Simulation summary

The reaction O-SiMe3* + O → O-SiMe2(CH2)* + OH (hydrogen abstraction by a radical; following O-H* + SiMe3(NMe2) → O-SiMe3* + HNMe2; the grafted Si is bonded to one O of the surface) on α-cristobalite SiO2(101) with 4.9 single silanols per nm² (1.63 nm² cell) was studied in RPBE//r2SCAN+rVV10 (remark: not checked against measurements), where its transition-state energy relative to the adsorbed state equals 0.05 eV, its saddle-point energy relative to the separated reactants equals 0.03 eV, its backward barrier from the adsorbed products equals 0.22 eV and its ΔE‡_overall, largest rise from any state to a subsequent one, desorption step included equals 0.05 eV.
Within HSE06-D3(BJ)//r2SCAN+rVV10 with a CCSD(T) cluster correction, the reaction SiH2Cl* + H* → SiH2* + HCl(g) (elimination from an adsorbed fragment; the group's Cl leaves with the other site's H) at two neighbouring atoms of a step's edge (Si-SiH2Cl and Si-H) on otherwise H-passivated Si(001)-2×1 surface with non-rebonded SB steps (4.73 nm² surface cell) (remark: not checked against measurements; a lower path may exist) is found to have an energy barrier of 3.27 eV.
Within rev-vdW-DF2//r2SCAN+rVV10, the reaction N-H* + MgCp2 → N-Mg(C5H5)* + CpH (first ligand exchange) on β-Si₃N₄(0001) surface with 6.0 NH₂/nm² and 6.0 NH/nm² (1.50 nm² surface cell) (remark: r2SCAN+rVV10 missed its lab check on barriers; a higher saddle may lie on the way) is found to have a transition-state energy relative to the adsorbed state of 1.27 eV, a saddle-point energy relative to the separated reactants of 0.66 eV and a backward barrier from the adsorbed products of 0.25 eV.